compound & space group & system & theory & cleaving energy [J/m^2] \\
\hline
tin(II) chloride & No. 12 & 2D sheet, 2-layer & DFT-LDA & 0.35 \\
CaPS3 & No. 148 & 2D sheet, 2-layer & r²SCAN+D4 & 0.20 \\
ZnLiCl3 & No. 12 & 2D sheet, 1L nanosheet & HSE06+D3 & 0.16 \\
4Ha-tantalum diselenide & - & 2D sheet, 1L nanosheet & r²SCAN+D3(BJ) & 0.45 \\
α-magnesium dichloride & No. 166 & 2D sheet, 1L nanosheet & PBEsol+D3 & 0.19 \\
Mo5Se8Te2 & No. 8 & 2D sheet, 1L nanosheet & rVV10 & 0.44 \\
MoWSSe3 & No. 6 & 2D sheet, 1L nanosheet & PET-OMAD-S+D3(BJ) (machine-learned potential) & 0.88 \\
Ga3In3SeTe5 & No. 8 & 2D sheet, 2-layer & HSE06+D3 & 0.19 \\
NbTaCSe2 & No. 156 & 2D sheet, 2-layer & r²SCAN+D3(BJ) & 0.55 \\
InSb5Se4Te5 & No. 8 & 2D sheet, 1L nanosheet & r²SCAN+D3(BJ) & 0.30 \\
GeSSe & No. 25 & 2D sheet, 1L nanosheet & DFT-LDA & 0.22 \\
MoTaS2Se2 & No. 26 & 2D sheet, 1L nanosheet & rVV10 & 0.46 \\
AgHS & Aem2 & sheet, 2 layers & rVV10 & 0.42 \\
VHf2S2Se4 & No. 8 & 2D sheet, 2-layer & r²SCAN+D3(BJ) & 0.37 \\
CoAsO4 & No. 12 & 2D sheet, 1L nanosheet & rVV10 & 0.39 \\
Hf3S4Se2 & No. 157 & 2D sheet, 4-layer & r²SCAN+D3(BJ) & 0.35 \\